TeSO4 (Ima2); r2SCAN; CBM effective mass: 0.64 m_0
Rb2CdF2Cl2 (I4/mmm); r2SCAN+D3(BJ)-ATM; CBM effective mass: 0.49 m_0